{"formula": "hcp Al", "sg": "P63/mmc", "case": "+3.6% shear strain between [1-100] and [0001]", "xc": "PBEsol", "electronic DOS in a window of about ±0.2 eV centered on the Fermi energy [states/eV per atom]": 0.416, "Fermi velocity averaged over the Fermi surface [10⁵ m/s]": 14.51, "τ [GPa]": 0.763}
{"formula": "Ba2CaSnSeS3", "sg": "Pm", "xc": "PBEsol", "mean clamped-ion dielectric constant": 6.923, "n∞ (orientational average)": 2.631}
{"formula": "tetragonal Ta2WB2", "sg": "P4/mbm", "xc": "r2SCAN", "electronic DOS in a window of about ±0.2 eV centered on the Fermi energy [states/eV per atom]": 0.207}
{"formula": "rhombohedral RbLi2SbBr6", "sg": "R-3", "case": "(0001) in-plane biaxial strain of -0.8%", "xc": "r2SCAN", "lowest zone-center optical phonon frequency (negative if imaginary) [cm^-1]": 40.03}
{"formula": "Y4Ru3Pd", "sg": "P4/mmm", "xc": "PBEsol", "electronic DOS in a window of about ±0.2 eV centered on the Fermi energy [states/eV per atom]": 0.504, "VRH shear modulus G [GPa]": 47.64, "VRH Young's modulus [GPa]": 126.2, "elastic modulus C11 [GPa]": 181.8, "elastic modulus C12 [GPa]": 99.36, "elastic modulus C13 [GPa]": 79.52}
{"formula": "Sr2GaO4", "sg": "I4/mmm", "xc": "SevenNet-0 (machine-learned potential)", "remark": "without LO-TO splitting", "highest Γ-point phonon frequency [cm^-1]": 541}
{"formula": "Heusler TiRu2Al", "sg": "Fm-3m", "xc": "PBEsol", "mass density [g cm⁻³]": 8.409, "mean nearest-neighbor separation [Å]": 2.609, "cell length a [Å]": 6.026, "⟨d⟩ from the Ru site to its 8 NNs [Å]": 2.609}
{"formula": "B5PAs2Sb2", "sg": "Imm2", "xc": "PBEsol+D3(BJ)", "theoretical Eg^dir [eV]": 0.322}
{"formula": "rhombohedral Ca2Pd3Ga", "sg": "R-3m", "xc": "r2SCAN", "bulk resistivity at room temperature [μΩ cm]": 15.3}
{"formula": "tetragonal Ba4AsBiO", "sg": "I4mm", "xc": "PBEsol", "Debye temperature derived from elastic moduli [K]": 181.0}
{"formula": "KAgO2", "sg": "C2/c", "xc": "AM05", "volume [A^3/atom]": 20.1}
{"formula": "cubic ZrCoCuZn", "sg": "F-43m", "xc": "MACE-MPA-0 (machine-learned potential)", "longitudinal sound velocity vl (polycrystalline) [km/s]": 4.555, "transverse wave speed cT in a polycrystalline solid [km/s]": 1.720, "Debye temperature derived from elastic moduli [K]": 238.3}
{"formula": "beta-MoB", "sg": "Cmcm", "case": "+3.6% (100) biaxial strain, out-of-plane dimension fixed", "xc": "PBEsol", "remark": "without LO-TO splitting", "highest Γ-point phonon frequency [cm^-1]": 606}
{"formula": "orthorhombic In3Al2P4Sb", "sg": "Imm2", "case": "+0.8% strain applied along the [100] axis", "xc": "PBEsol", "remark": "without LO-TO splitting", "highest Γ-point phonon frequency [cm^-1]": 398}
{"formula": "rhombohedral VCrO2", "sg": "R-3m", "xc": "PBEsol+SOC", "remark": "not the ground state", "net magnetization [μB/atom]": 0.78}
{"formula": "GaBP2", "sg": "P3m1", "case": "-3% biaxial strain in the (0001) plane", "xc": "r2SCAN", "remark": "without LO-TO splitting", "highest Γ-point phonon frequency [cm^-1]": 753}